In2Ga2AsSb3 [Cm, no. 8] | PBEsol | atomic volume: 29.9 Å³ per atom
Ge2Mo3C3Sn2 [P3m1, no. 156] | LDA | atomic volume: 16.6 Å³ per atom